Simulation summary

We ran PET-MAD-S 1.6 (machine-learned potential) on monoclinic Hf₆N₅ (C2/m) and found that its formation enthalpy is -1.8 eV/atom.

When cubic ordered Mg₀.₂₅Cd₀.₇₅Se (P4̄3m) is calculated with LDA, the formation enthalpy is -0.7 eV/atom.

We ran r2SCAN+D3(BJ) on a sheet of MgSc2Br6 (C2/m) (1 layer) and found that its formation enthalpy is -1.9 eV/atom.

When tetragonal Ir₃Ni (P4/mmm) is calculated with PET-OMat-S (machine-learned potential), the formation enthalpy is 0.0 eV/atom.

When tetragonal Sr₂OPo (P4/nmm) is calculated with r2SCAN+D3(BJ) (remark: doubtful: it includes the strain energy of another functional's geometry), the formation enthalpy is -2.4 eV/atom.

When monoclinic Ir₄PbGe₃ (Pm) is calculated with PBEsol, the formation enthalpy is -0.1 eV/atom.

When tetragonal LaAuGa₂Al₄ (P4/mmm) is calculated with MACE-MPA-0 (machine-learned potential), the formation enthalpy is -0.5 eV/atom.

When trigonal AlGeO₃ (P3̄1m) is calculated with r2SCAN, the formation enthalpy is -2.5 eV/atom.

When monoclinic Rb₂CaZn₂S₄ (C2/m) is calculated with LDA, the formation enthalpy is -1.4 eV/atom.

When monoclinic Sr₄AsP₃F₄ (Cm) is calculated with r2SCAN+D3(BJ), the formation enthalpy is -2.6 eV/atom.

We ran HSE06 on SrCd2 (Imma) and found that its formation enthalpy is -0.3 eV/atom.

When Ba8Pd4Te3S (C2/m) is calculated with r2SCAN, the formation enthalpy is -1.3 eV/atom.

When BaMg3Ga2 (C2/m) is calculated with r2SCAN+SOC (remark: doubtful: it includes the strain energy of another functional's geometry), the formation enthalpy is -0.3 eV/atom.

When rhombohedral HfSeHBr (R3m) is calculated with HSE06+D3(BJ) (remark: doubtful: it includes the strain energy of another functional's geometry), the formation enthalpy is -1.4 eV/atom.

When monoclinic Zr₄AsSeS₄ (Cm) is calculated with PBEsol, the formation enthalpy is -1.5 eV/atom.

We ran r2SCAN on monoclinic InGa₅Sb₃BiAs₂ (Pm) and found that its formation enthalpy is -0.2 eV/atom.

When monoclinic HfZrSe₂Te₂ (Pm) is calculated with PET-OMat-S (machine-learned potential) (remark: doubtful: it includes the strain energy of another functional's geometry), the formation enthalpy is -1.1 eV/atom.

When InBNP (Cm) is calculated with r2SCAN, the formation enthalpy is 0.1 eV/atom.

We ran PET-OMAD-S (machine-learned potential) on orthorhombic Pd₃Cu₅ (Cmmm) and found that its formation enthalpy is -0.1 eV/atom.

When monoclinic Hf₅C₄N (C2/m) is calculated with PBEsol, the formation enthalpy is -1.2 eV/atom.

When tetragonal MgZn₂Se₃ (I4̄m2) is calculated with PBEsol+D3 (remark: doubtful: it includes the strain energy of another functional's geometry), the formation enthalpy is -0.8 eV/atom.

When TaNbAsP (Cm) is calculated with PET-MAD-S 1.6 (machine-learned potential), the formation enthalpy is -0.9 eV/atom.

We ran LDA on rhombohedral Sc₃Zr₂N₄ (R3̄m) (remark: doubtful: it includes the strain energy of another functional's geometry) and found that its formation enthalpy is -2.1 eV/atom.

When Zr2TiSnS2Se6 (P1) is calculated with rVV10, the formation enthalpy is -1.0 eV/atom.